Relaxed structures from a DFT study of W on Si's site at the Si core of the basal 90° Shockley partial in SiC (P63mc)

They can include metastable forms and reference structures, such as a clean host or a free molecule. Learned potentials proposed many of the starting structures, and made any amorphous part.

The defect in the dipole's cell (C448Si447W, charge +2), relaxed in r2SCAN:
896
Lattice="19.5527 -20.1928 -1.5565 17.7566 20.1928 1.5522 0 0 12.3107" pbc="T T T"
Si 8.974 -2.386 -0.185
C 8.889 -5.505 -0.063
Si 30.426 -2.093 -0.065
C 17.583 -17.963 -0.014
Si 19.378 -17.339 -0.009
C 19.457 -15.448 -0.01
Si 15.946 -14.789 -0.011
Si 21.247 -14.823 -0.011
C 15.971 -12.903 -0.011
C 21.284 -12.92 -0.013
Si 14.207 -12.272 -0.012
Si 19.513 -12.287 -0.012
Si 24.853 -12.314 -0.02
C 14.204 -10.401 -0.012
C 19.52 -10.395 -0.011
C 24.865 -10.398 -0.014
Si 12.428 -9.789 -0.014
Si 17.741 -9.765 -0.011
Si 23.081 -9.761 -0.012
Si 28.434 -9.769 -0.016
C 12.41 -7.917 -0.019
C 17.718 -7.873 -0.01
C 23.073 -7.845 -0.009
C 28.442 -7.829 -0.009
Si 8.882 -7.352 -0.035
Si 14.168 -7.282 -0.012
Si 19.485 -7.243 -0.01
Si 24.851 -7.212 -0.011
Si 30.24 -7.218 -0.018
C 14.128 -5.406 -0.009
C 19.432 -5.352 -0.008
C 24.819 -5.288 -0.004
C 30.265 -5.288 -0.023
Si 10.643 -4.887 -0.019
Si 5.411 -4.812 -0.021
Si 15.87 -4.748 -0.007
Si 21.192 -4.709 -0.01
Si 26.603 -4.665 0.007
Si 32.095 -4.695 -0.014
C 10.652 -3.056 -0.009
C 5.492 -2.926 -0.019
C 15.77 -2.857 0.001
C 21.077 -2.812 -0.013
C 32.181 -2.784 -0.021
C 26.512 -2.696 0.034
Si 13.984 -2.254 0.003
Si 3.794 -2.238 0.011
Si 19.252 -2.197 -0.006
Si 24.567 -2.107 -0.007
C 13.783 -0.366 0.027
C 19.052 -0.312 -0.003
C 36.015 -0.302 -0.006
C 4.057 -0.345 0.071
Si 5.935 0.243 0.123
Si 11.988 0.229 0.071
Si 27.157 0.539 0.336
Si 9.405 0.204 1.201
C 8.072 -3.028 1.362
Si 25.068 0.538 1.411
C 8.968 2.096 1.413
C 20.235 -17.979 1.533
C 22.121 -15.465 1.529
C 16.808 -15.431 1.527
Si 23.922 -14.852 1.522
Si 18.589 -14.806 1.527
C 13.325 -12.882 1.528
C 18.624 -12.911 1.527
C 23.954 -12.939 1.521
Si 16.858 -12.279 1.527
Si 22.179 -12.297 1.526
C 11.548 -10.411 1.526
C 16.859 -10.397 1.527
C 22.19 -10.394 1.527
C 27.54 -10.408 1.523
Si 9.772 -9.806 1.524
Si 15.083 -9.775 1.527
Si 20.406 -9.764 1.528
Si 25.759 -9.763 1.525
C 9.764 -7.943 1.511
C 15.061 -7.893 1.526
C 20.389 -7.862 1.53
C 25.761 -7.83 1.53
Si 11.528 -7.324 1.526
Si 16.82 -7.257 1.529
Si 22.161 -7.231 1.53
Si 27.547 -7.208 1.534
C 6.257 -5.457 1.516
C 11.508 -5.464 1.529
C 16.769 -5.371 1.532
C 22.114 -5.332 1.532
C 27.553 -5.249 1.547
Si 8.03 -4.877 1.457
Si 13.239 -4.787 1.529
Si 18.52 -4.727 1.532
Si 23.878 -4.683 1.533
Si 29.404 -4.7 1.534
C 2.892 -2.871 1.541
C 13.166 -2.896 1.541
C 18.407 -2.833 1.534
C 23.762 -2.785 1.535
C 29.534 -2.779 1.536
Si 6.374 -2.358 1.526
Si 11.394 -2.311 1.526
Si 16.602 -2.216 1.541
Si 21.91 -2.173 1.533
Si 33.138 -2.17 1.526
C 21.689 -0.292 1.53
C 33.366 -0.278 1.501
Si 19.881 0.332 1.54
Si 35.176 0.341 1.524
Si 29.988 0.446 1.521
C 14.38 2.178 1.55
C 19.722 2.221 1.542
Si 5.185 2.796 1.544
Si 10.752 2.756 1.515
Si 16.149 2.823 1.546
Si 21.461 2.87 1.54
Si 31.878 2.91 1.543
C 5.25 4.698 1.535
C 10.688 4.66 1.531
C 16.066 4.713 1.542
C 21.395 4.75 1.545
C 31.925 4.786 1.543
Si 7.058 5.306 1.508
Si 12.469 5.314 1.539
Si 17.835 5.356 1.543
Si 28.426 5.462 1.547
C 7.078 7.23 1.527
C 12.444 7.227 1.541
C 17.798 7.251 1.543
C 23.118 7.282 1.547
C 28.426 7.321 1.543
Si 10.655 7.85 1.537
Si 16.013 7.869 1.543
Si 21.34 7.889 1.544
Si 26.65 7.918 1.548
C 10.658 9.773 1.542
C 16.007 9.765 1.544
C 21.329 9.765 1.542
C 26.643 9.776 1.538
Si 14.231 10.4 1.544
Si 19.558 10.396 1.543
Si 24.867 10.384 1.54
C 24.866 12.25 1.535
C 14.253 12.309 1.547
C 19.573 12.287 1.544
Si 16.045 12.928 1.546
Si 21.349 12.899 1.542
C 16.099 14.824 1.549
C 21.391 14.78 1.543
Si 17.899 15.449 1.549
W 27.656 -2.112 1.602
C 11.154 -0.421 1.592
C 1.348 -0.316 1.551
C 16.388 -0.331 1.558
Si 3.157 0.303 1.568
Si 14.565 0.285 1.583
C 3.356 2.195 1.551
C 30.095 2.305 1.557
C 24.912 2.381 1.551
Si 26.66 2.994 1.602
C 26.666 4.841 1.573
Si 23.143 5.407 1.551
C 18.01 17.346 1.555
Si 16.268 17.996 1.551
C 28.196 -0.23 1.742
C 6.746 -0.523 1.758
C 8.277 -0.527 2.471
Si 8.808 -2.358 2.905
Si 8.882 -7.34 3.045
C 8.878 -5.48 3.02
Si 10.617 -4.831 3.049
C 24.405 -0.236 3.005
C 30.824 -0.243 3.018
Si 7.943 2.718 2.971
C 7.955 4.642 3.026
C 17.578 -17.963 3.066
Si 19.374 -17.339 3.07
C 19.454 -15.447 3.067
Si 15.953 -14.779 3.067
Si 21.244 -14.822 3.066
C 15.976 -12.897 3.067
C 21.282 -12.92 3.065
Si 14.209 -12.274 3.068
Si 19.511 -12.288 3.066
Si 24.855 -12.316 3.058
C 14.206 -10.404 3.066
C 19.519 -10.396 3.067
C 24.866 -10.399 3.064
Si 12.431 -9.793 3.064
Si 17.74 -9.767 3.067
Si 23.082 -9.761 3.066
Si 28.434 -9.769 3.065
C 12.417 -7.927 3.059
C 17.717 -7.874 3.068
C 23.074 -7.845 3.068
C 28.442 -7.829 3.074
Si 14.171 -7.283 3.063
Si 19.484 -7.244 3.069
Si 24.852 -7.214 3.071
Si 30.24 -7.219 3.078
C 14.131 -5.407 3.064
C 19.43 -5.353 3.071
C 24.823 -5.29 3.071
C 30.268 -5.289 3.088
Si 5.411 -4.818 3.065
Si 15.869 -4.746 3.071
Si 21.189 -4.711 3.071
Si 26.608 -4.672 3.099
Si 32.102 -4.703 3.077
C 5.498 -2.941 3.073
C 10.575 -2.937 3.056
C 15.767 -2.853 3.078
C 21.071 -2.817 3.072
C 32.203 -2.803 3.083
C 26.528 -2.702 3.141
Si 3.789 -2.248 3.08
Si 13.975 -2.247 3.085
Si 19.249 -2.198 3.075
Si 24.606 -2.109 3.06
Si 30.465 -2.099 3.107
C 13.697 -0.366 3.14
C 3.975 -0.35 3.11
C 19.042 -0.315 3.073
C 36.005 -0.301 3.075
Si 5.769 0.24 3.146
Si 0.513 0.323 3.094
Si 17.239 0.313 3.086
Si 22.533 0.368 3.051
Si 32.587 0.371 3.052
C 6.07 2.131 3.067
C 11.661 2.12 3.086
C 17.068 2.205 3.082
C 22.351 2.248 3.081
C 32.715 2.258 3.077
C 27.527 2.37 3.147
Si 2.493 2.831 3.093
Si 13.451 2.782 3.09
Si 18.819 2.846 3.079
Si 24.065 2.933 3.102
Si 34.496 2.876 3.077
Si 29.283 3.009 3.094
C 13.376 4.682 3.08
C 18.739 4.731 3.081
C 24.03 4.799 3.1
C 29.299 4.851 3.083
Si 9.759 5.277 3.065
Si 15.155 5.335 3.082
Si 20.497 5.376 3.083
Si 25.78 5.447 3.106
Si 31.073 5.442 3.082
C 9.758 7.209 3.075
C 15.122 7.239 3.082
C 20.463 7.262 3.083
C 25.77 7.309 3.09
Si 7.979 7.858 3.069
Si 13.334 7.858 3.082
Si 18.682 7.879 3.082
Si 23.992 7.905 3.085
Si 29.31 7.922 3.082
C 13.333 9.768 3.083
C 18.672 9.765 3.082
C 23.983 9.769 3.08
Si 11.556 10.413 3.081
Si 16.9 10.398 3.083
Si 22.211 10.391 3.081
C 11.57 12.344 3.085
C 16.92 12.297 3.085
C 22.217 12.27 3.08
Si 13.373 12.947 3.084
Si 18.703 12.917 3.084
Si 23.991 12.869 3.074
C 18.756 14.808 3.087
C 13.415 14.853 3.085
Si 20.543 15.427 3.085
Si 15.232 15.465 3.087
C 15.336 17.366 3.089
Si 18.918 17.98 3.095
Si 11.818 0.22 3.187
Si 27.883 0.588 3.497
Si 8.34 0.213 4.293
C 8.058 -3.007 4.496
Si 30.001 0.545 4.489
C 8.796 2.082 4.503
C 20.233 -17.978 4.607
C 22.12 -15.463 4.603
C 16.805 -15.434 4.606
Si 23.921 -14.851 4.597
Si 18.587 -14.808 4.607
C 13.322 -12.889 4.607
C 18.623 -12.913 4.606
C 23.954 -12.938 4.597
Si 16.857 -12.28 4.607
Si 22.178 -12.297 4.602
C 11.549 -10.411 4.603
C 16.859 -10.397 4.607
C 22.19 -10.394 4.605
C 27.539 -10.409 4.6
Si 9.772 -9.807 4.598
Si 15.083 -9.773 4.605
Si 20.407 -9.763 4.606
Si 25.759 -9.761 4.604
C 9.765 -7.946 4.584
C 15.06 -7.891 4.604
C 20.39 -7.861 4.607
C 25.76 -7.831 4.608
Si 11.527 -7.322 4.589
Si 16.82 -7.256 4.607
Si 22.164 -7.228 4.609
Si 27.544 -7.195 4.618
C 6.258 -5.463 4.597
C 11.506 -5.459 4.582
C 16.768 -5.371 4.609
C 22.12 -5.327 4.609
C 27.536 -5.247 4.632
Si 8.021 -4.868 4.556
Si 13.245 -4.798 4.603
Si 18.519 -4.727 4.61
Si 23.889 -4.676 4.614
Si 29.345 -4.615 4.615
C 2.894 -2.866 4.621
C 13.18 -2.918 4.613
C 18.405 -2.834 4.613
C 23.79 -2.77 4.61
C 29.343 -2.627 4.607
Si 11.413 -2.364 4.626
Si 6.378 -2.299 4.609
Si 16.603 -2.216 4.617
Si 21.923 -2.171 4.608
Si 33.148 -2.173 4.619
C 1.363 -0.317 4.641
C 16.402 -0.331 4.624
C 21.687 -0.292 4.581
C 33.365 -0.281 4.608
Si 14.59 0.287 4.64
Si 19.88 0.331 4.603
Si 35.172 0.341 4.618
Si 25.108 0.395 4.607
C 3.37 2.189 4.635
C 14.396 2.181 4.623
C 19.717 2.221 4.617
C 24.957 2.283 4.632
C 30.14 2.388 4.621
Si 10.682 2.683 4.599
Si 5.205 2.781 4.628
Si 16.157 2.826 4.621
Si 21.455 2.869 4.619
Si 31.9 2.942 4.619
C 10.655 4.62 4.61
C 5.257 4.688 4.615
C 16.071 4.715 4.62
C 21.392 4.751 4.621
C 26.663 4.832 4.648
C 31.94 4.808 4.619
Si 7.065 5.292 4.588
Si 12.452 5.294 4.616
Si 17.838 5.358 4.62
Si 23.137 5.419 4.627
Si 28.426 5.452 4.633
C 7.08 7.222 4.604
C 12.436 7.216 4.618
C 17.799 7.252 4.621
C 23.115 7.289 4.624
C 28.426 7.315 4.623
Si 10.653 7.851 4.615
Si 16.014 7.87 4.62
Si 21.338 7.892 4.622
Si 26.651 7.917 4.626
C 10.658 9.774 4.619
C 16.008 9.766 4.621
C 21.327 9.767 4.62
C 26.643 9.773 4.616
Si 14.232 10.402 4.621
Si 19.557 10.396 4.621
Si 24.868 10.386 4.617
C 14.253 12.312 4.623
C 19.572 12.286 4.622
C 24.867 12.254 4.612
Si 16.045 12.928 4.624
Si 21.348 12.898 4.62
C 16.099 14.825 4.626
C 21.39 14.778 4.622
Si 17.899 15.45 4.627
C 18.009 17.349 4.632
Si 16.264 17.996 4.631
Si 27.396 -2.052 4.722
C 6.595 -0.403 4.688
Si 3.185 0.298 4.667
Si 26.662 2.98 4.681
C 11.023 -0.534 4.836
C 26.896 -0.235 4.808
C 9.482 -0.555 5.513
Si 8.974 -2.386 5.97
C 17.582 -17.964 6.141
Si 19.377 -17.34 6.146
C 19.456 -15.448 6.145
Si 15.942 -14.792 6.144
Si 21.246 -14.824 6.144
C 15.97 -12.904 6.144
C 21.284 -12.921 6.142
Si 14.207 -12.272 6.144
Si 19.513 -12.288 6.144
Si 24.853 -12.313 6.136
C 14.204 -10.401 6.143
C 19.52 -10.396 6.144
C 24.865 -10.398 6.142
Si 12.428 -9.789 6.141
Si 17.741 -9.765 6.144
Si 23.082 -9.759 6.144
Si 28.434 -9.768 6.141
C 12.41 -7.917 6.136
C 17.718 -7.873 6.145
C 23.074 -7.845 6.146
C 28.443 -7.833 6.148
Si 8.882 -7.353 6.12
Si 14.168 -7.282 6.143
Si 19.485 -7.243 6.146
Si 24.854 -7.205 6.149
Si 30.237 -7.212 6.14
C 8.889 -5.505 6.092
C 14.127 -5.406 6.146
C 19.432 -5.352 6.148
C 30.262 -5.288 6.136
Si 10.643 -4.887 6.136
Si 5.411 -4.813 6.134
Si 15.869 -4.748 6.149
Si 21.191 -4.709 6.148
Si 32.09 -4.693 6.146
C 10.652 -3.056 6.146
C 5.492 -2.926 6.136
C 21.076 -2.812 6.147
C 32.17 -2.784 6.14
Si 30.39 -2.109 6.139
C 24.232 -0.262 6.105
C 30.648 -0.219 6.083
Si 22.48 0.354 6.13
Si 32.513 0.378 6.129
C 11.688 2.121 6.142
Si 7.954 2.722 6.09
C 7.958 4.646 6.125
Si 9.76 5.28 6.144
Si 7.979 7.858 6.147
C 24.827 -5.286 6.153
Si 26.613 -4.627 6.194
C 15.77 -2.857 6.156
Si 13.984 -2.254 6.158
Si 3.794 -2.238 6.166
Si 19.252 -2.197 6.151
Si 24.628 -2.115 6.173
C 13.782 -0.366 6.183
C 4.057 -0.346 6.226
C 19.051 -0.312 6.153
C 36.015 -0.303 6.15
Si 11.988 0.229 6.226
Si 0.507 0.324 6.168
Si 17.233 0.313 6.166
C 6.101 2.141 6.183
C 17.065 2.204 6.163
C 22.344 2.246 6.152
C 32.701 2.258 6.155
C 27.514 2.353 6.227
Si 2.49 2.834 6.167
Si 13.463 2.794 6.153
Si 18.819 2.843 6.159
Si 24.059 2.938 6.157
Si 34.489 2.872 6.159
Si 29.268 2.954 6.18
C 13.381 4.689 6.156
C 18.739 4.729 6.16
C 24.027 4.802 6.159
C 29.294 4.819 6.168
Si 15.158 5.338 6.157
Si 20.497 5.375 6.161
Si 25.78 5.446 6.181
Si 31.065 5.429 6.161
C 9.759 7.211 6.152
C 15.124 7.24 6.158
C 20.463 7.262 6.161
C 25.769 7.309 6.167
Si 13.335 7.857 6.156
Si 18.682 7.879 6.16
Si 23.992 7.905 6.163
Si 29.311 7.923 6.16
C 13.334 9.765 6.158
C 18.672 9.765 6.16
C 23.983 9.769 6.157
Si 11.558 10.409 6.16
Si 16.9 10.398 6.161
Si 22.211 10.391 6.159
C 11.576 12.332 6.164
C 16.92 12.298 6.162
C 22.217 12.269 6.158
Si 13.375 12.944 6.165
Si 18.703 12.918 6.162
Si 23.992 12.866 6.153
C 13.421 14.847 6.169
C 18.756 14.809 6.164
Si 20.543 15.43 6.163
Si 15.234 15.464 6.167
C 15.343 17.364 6.171
Si 18.92 17.98 6.175
C 26.561 -2.689 6.258
Si 5.935 0.243 6.278
Si 27.166 0.546 6.543
Si 9.405 0.204 7.356
C 8.072 -3.028 7.518
Si 8.03 -4.877 7.612
Si 25.069 0.537 7.562
C 8.968 2.096 7.568
C 20.235 -17.979 7.688
C 22.121 -15.465 7.684
C 16.808 -15.431 7.682
Si 23.922 -14.852 7.677
Si 18.588 -14.806 7.682
C 13.326 -12.882 7.683
C 18.623 -12.912 7.682
C 23.954 -12.939 7.677
Si 16.858 -12.279 7.682
Si 22.179 -12.297 7.681
C 11.548 -10.411 7.682
C 16.859 -10.398 7.682
C 22.19 -10.394 7.682
C 27.54 -10.409 7.678
Si 9.772 -9.806 7.679
Si 15.083 -9.775 7.682
Si 20.406 -9.763 7.683
Si 25.76 -9.76 7.68
C 9.764 -7.944 7.666
C 15.061 -7.893 7.681
C 20.389 -7.862 7.685
C 25.761 -7.832 7.685
Si 11.528 -7.324 7.681
Si 16.82 -7.257 7.684
Si 22.162 -7.229 7.685
Si 27.548 -7.196 7.69
C 6.257 -5.457 7.671
C 11.508 -5.464 7.684
C 16.769 -5.372 7.687
C 22.115 -5.331 7.687
C 27.558 -5.271 7.702
Si 13.239 -4.787 7.685
Si 18.519 -4.727 7.687
Si 23.883 -4.68 7.689
Si 29.386 -4.661 7.689
C 2.892 -2.871 7.697
C 13.166 -2.896 7.697
C 18.406 -2.833 7.689
C 23.769 -2.784 7.691
C 29.457 -2.76 7.69
Si 6.374 -2.358 7.681
Si 11.394 -2.311 7.681
Si 16.601 -2.216 7.697
Si 21.925 -2.175 7.688
Si 33.129 -2.173 7.683
C 11.154 -0.421 7.747
C 1.348 -0.317 7.706
C 16.388 -0.331 7.714
C 21.689 -0.293 7.685
C 33.365 -0.281 7.657
Si 3.157 0.303 7.723
Si 14.565 0.285 7.738
Si 19.884 0.331 7.695
Si 35.172 0.34 7.68
Si 29.933 0.401 7.681
C 3.356 2.195 7.706
C 14.38 2.178 7.705
C 19.722 2.221 7.697
C 30.085 2.289 7.713
C 24.91 2.385 7.707
Si 5.185 2.796 7.699
Si 10.752 2.756 7.67
Si 16.15 2.823 7.701
Si 21.462 2.868 7.695
Si 31.864 2.9 7.7
C 5.25 4.698 7.691
C 10.688 4.66 7.686
C 16.066 4.713 7.698
C 21.395 4.749 7.7
C 26.665 4.847 7.729
C 31.922 4.78 7.698
Si 7.058 5.306 7.664
Si 12.469 5.314 7.695
Si 17.835 5.356 7.698
Si 23.143 5.407 7.706
Si 28.426 5.463 7.703
C 7.078 7.23 7.682
C 12.444 7.227 7.696
C 17.798 7.251 7.698
C 23.119 7.282 7.702
C 28.426 7.322 7.698
Si 10.655 7.85 7.693
Si 16.013 7.869 7.698
Si 21.34 7.889 7.7
Si 26.65 7.918 7.703
C 10.659 9.773 7.697
C 16.007 9.765 7.699
C 21.329 9.765 7.698
C 26.643 9.775 7.694
Si 14.231 10.4 7.699
Si 19.559 10.396 7.699
Si 24.867 10.384 7.695
C 24.866 12.25 7.69
C 14.253 12.309 7.703
C 19.573 12.286 7.7
Si 16.045 12.927 7.702
Si 21.349 12.899 7.697
C 16.099 14.823 7.705
C 21.391 14.78 7.698
Si 17.898 15.449 7.705
C 18.01 17.346 7.711
Si 16.267 17.995 7.709
Si 27.668 -2.094 7.764
Si 26.658 2.999 7.757
C 6.747 -0.523 7.913
C 28.161 -0.241 7.892
C 8.277 -0.527 8.627
Si 8.808 -2.358 9.061
Si 7.943 2.718 9.127
C 17.579 -17.962 9.22
Si 19.374 -17.339 9.224
C 19.454 -15.447 9.222
Si 15.954 -14.778 9.222
Si 21.244 -14.822 9.221
C 15.977 -12.896 9.222
C 21.283 -12.92 9.22
Si 14.209 -12.274 9.223
Si 19.512 -12.287 9.221
Si 24.855 -12.315 9.213
C 14.206 -10.404 9.222
C 19.519 -10.396 9.222
C 24.866 -10.399 9.219
Si 12.431 -9.793 9.22
Si 17.74 -9.766 9.222
Si 23.083 -9.76 9.221
Si 28.434 -9.767 9.219
C 12.417 -7.927 9.215
C 17.717 -7.874 9.223
C 23.075 -7.846 9.223
C 28.443 -7.832 9.229
Si 8.882 -7.339 9.201
Si 14.171 -7.283 9.218
Si 19.484 -7.244 9.224
Si 24.854 -7.206 9.222
Si 30.237 -7.212 9.23
C 8.878 -5.48 9.175
C 14.131 -5.407 9.22
C 19.43 -5.353 9.226
C 24.829 -5.29 9.224
C 30.264 -5.289 9.24
Si 5.412 -4.818 9.22
Si 10.617 -4.831 9.204
Si 15.869 -4.746 9.226
Si 21.189 -4.711 9.224
Si 32.095 -4.7 9.229
Si 26.616 -4.63 9.224
C 5.498 -2.941 9.228
C 10.575 -2.937 9.211
C 15.767 -2.853 9.233
C 21.07 -2.817 9.223
C 32.188 -2.802 9.234
C 26.568 -2.694 9.223
Si 3.789 -2.248 9.236
Si 13.975 -2.247 9.241
Si 19.25 -2.199 9.228
Si 24.669 -2.12 9.194
Si 30.427 -2.109 9.217
C 19.043 -0.315 9.228
C 36.005 -0.301 9.23
C 24.404 -0.24 9.153
C 30.823 -0.247 9.171
Si 0.512 0.323 9.249
Si 17.24 0.313 9.241
Si 22.541 0.364 9.203
Si 32.572 0.367 9.206
C 6.07 2.131 9.222
C 11.661 2.12 9.241
C 17.068 2.205 9.237
C 22.352 2.247 9.237
C 32.714 2.257 9.231
Si 2.492 2.831 9.248
Si 13.451 2.782 9.245
Si 18.82 2.846 9.234
Si 34.492 2.875 9.231
Si 29.28 3.007 9.246
C 7.955 4.642 9.181
C 13.376 4.682 9.236
C 18.74 4.731 9.236
C 29.301 4.852 9.238
Si 9.759 5.277 9.22
Si 15.155 5.335 9.237
Si 20.497 5.376 9.238
Si 31.073 5.441 9.237
C 9.758 7.208 9.23
C 15.122 7.239 9.237
C 20.463 7.262 9.238
C 25.77 7.309 9.247
Si 7.979 7.859 9.225
Si 13.334 7.858 9.237
Si 18.682 7.879 9.237
Si 23.993 7.905 9.241
Si 29.311 7.922 9.237
C 13.332 9.768 9.238
C 18.673 9.765 9.237
C 23.983 9.769 9.235
Si 11.555 10.415 9.237
Si 16.9 10.398 9.238
Si 22.211 10.391 9.236
C 11.57 12.344 9.241
C 16.92 12.297 9.24
C 22.217 12.27 9.235
Si 13.371 12.948 9.24
Si 18.703 12.917 9.24
Si 23.991 12.869 9.229
C 18.756 14.807 9.242
C 13.414 14.851 9.241
Si 20.543 15.427 9.24
Si 15.23 15.466 9.243
C 15.333 17.366 9.244
C 13.697 -0.365 9.295
C 3.975 -0.35 9.265
Si 5.769 0.24 9.301
Si 11.818 0.22 9.343
C 27.528 2.378 9.301
Si 24.065 2.934 9.255
C 24.03 4.8 9.256
Si 25.78 5.447 9.263
Si 18.918 17.979 9.25
Si 27.878 0.574 9.589
Si 8.34 0.213 10.448
Si 29.974 0.55 10.621
C 9.765 -7.946 10.739
Si 11.527 -7.322 10.745
C 11.506 -5.458 10.737
Si 8.021 -4.868 10.711
C 8.058 -3.007 10.651
C 23.789 -2.77 10.742
C 21.691 -0.293 10.736
Si 25.104 0.393 10.743
C 8.796 2.082 10.658
Si 7.065 5.292 10.743
C 20.234 -17.977 10.762
C 22.121 -15.463 10.759
C 16.807 -15.432 10.761
Si 23.921 -14.85 10.752
Si 18.588 -14.807 10.762
C 13.322 -12.888 10.762
C 18.624 -12.912 10.761
C 23.954 -12.938 10.752
Si 16.858 -12.278 10.762
Si 22.179 -12.297 10.758
C 11.549 -10.411 10.759
C 16.859 -10.397 10.762
C 22.19 -10.394 10.76
C 27.539 -10.409 10.755
Si 9.772 -9.807 10.754
Si 15.083 -9.773 10.76
Si 20.407 -9.763 10.761
Si 25.759 -9.761 10.758
C 15.06 -7.891 10.76
C 20.39 -7.861 10.762
C 25.76 -7.831 10.763
Si 16.82 -7.256 10.762
Si 22.163 -7.228 10.761
Si 27.543 -7.194 10.764
C 6.258 -5.463 10.752
C 16.768 -5.371 10.764
C 22.119 -5.327 10.763
C 27.535 -5.246 10.775
Si 13.245 -4.798 10.759
Si 18.519 -4.727 10.765
Si 23.889 -4.676 10.755
Si 29.344 -4.613 10.761
C 2.894 -2.866 10.776
C 13.18 -2.918 10.768
C 18.406 -2.834 10.768
C 29.34 -2.628 10.762
Si 11.413 -2.364 10.781
Si 6.378 -2.299 10.764
Si 16.603 -2.216 10.772
Si 21.924 -2.172 10.753
Si 33.147 -2.172 10.756
Si 27.386 -2.056 10.787
C 6.595 -0.403 10.843
C 1.363 -0.317 10.796
C 16.402 -0.331 10.779
C 33.366 -0.281 10.76
Si 3.185 0.298 10.822
Si 14.591 0.287 10.796
Si 19.881 0.331 10.757
Si 35.171 0.341 10.772
C 3.37 2.189 10.79
C 14.396 2.181 10.778
C 19.717 2.221 10.772
C 24.958 2.283 10.788
C 30.145 2.393 10.775
Si 10.682 2.683 10.754
Si 5.205 2.781 10.783
Si 16.157 2.826 10.776
Si 21.456 2.869 10.772
Si 31.9 2.943 10.77
Si 26.667 2.975 10.825
C 10.655 4.62 10.765
C 5.257 4.688 10.771
C 16.071 4.715 10.775
C 21.392 4.751 10.776
C 26.664 4.829 10.807
C 31.942 4.81 10.774
Si 12.452 5.294 10.771
Si 17.838 5.358 10.775
Si 23.137 5.419 10.782
Si 28.427 5.452 10.785
C 7.08 7.222 10.76
C 12.436 7.216 10.773
C 17.799 7.252 10.776
C 23.114 7.289 10.78
C 28.426 7.315 10.779
Si 10.653 7.851 10.77
Si 16.014 7.87 10.775
Si 21.338 7.892 10.777
Si 26.651 7.917 10.782
C 10.658 9.773 10.774
C 16.008 9.766 10.776
C 21.328 9.767 10.775
C 26.643 9.774 10.771
Si 14.232 10.402 10.776
Si 19.557 10.396 10.776
Si 24.868 10.386 10.772
C 14.253 12.312 10.778
C 19.572 12.286 10.778
C 24.867 12.254 10.767
Si 16.045 12.928 10.779
Si 21.348 12.898 10.775
C 16.098 14.825 10.781
C 21.39 14.778 10.777
Si 17.898 15.45 10.781
C 18.009 17.349 10.787
Si 16.264 17.995 10.784
C 26.887 -0.236 10.936
C 11.023 -0.534 10.991
C 9.482 -0.555 11.668
C 30.646 -0.209 12.236
Si 7.954 2.722 12.246
C 24.235 -0.258 12.259
Si 0.508 0.324 12.322
Si 17.233 0.313 12.321
Si 22.476 0.359 12.285
Si 32.522 0.383 12.278
C 6.101 2.141 12.339
C 11.688 2.121 12.297
C 17.065 2.204 12.318
C 22.344 2.247 12.308
C 32.704 2.261 12.31
Si 2.49 2.834 12.322
Si 13.463 2.794 12.308
Si 18.819 2.843 12.314
Si 24.06 2.938 12.308
Si 34.493 2.874 12.312
Si 29.279 2.959 12.324
C 7.958 4.646 12.281
C 13.381 4.689 12.311
C 18.739 4.729 12.315
C 24.028 4.801 12.315
C 29.294 4.821 12.324
Si 9.76 5.28 12.3
Si 15.158 5.338 12.312
Si 20.497 5.375 12.316
Si 25.78 5.445 12.336
Si 31.067 5.431 12.314
C 9.759 7.211 12.307
C 15.124 7.24 12.313
C 20.463 7.262 12.316
C 25.769 7.307 12.323
Si 7.978 7.858 12.302
Si 13.335 7.857 12.311
Si 18.682 7.879 12.315
Si 23.992 7.905 12.318
Si 29.311 7.923 12.315
C 13.334 9.766 12.313
C 18.672 9.765 12.315
C 23.984 9.769 12.312
Si 11.558 10.409 12.313
Si 16.9 10.398 12.316
Si 22.211 10.39 12.314
C 11.576 12.332 12.318
C 16.92 12.298 12.317
C 22.217 12.269 12.313
Si 13.375 12.944 12.319
Si 18.703 12.918 12.317
Si 23.992 12.866 12.308
C 13.421 14.848 12.322
C 18.756 14.809 12.319
Si 20.543 15.43 12.318
Si 15.234 15.464 12.321
C 15.343 17.364 12.324
Si 18.92 17.98 12.33
C 27.524 2.347 12.385
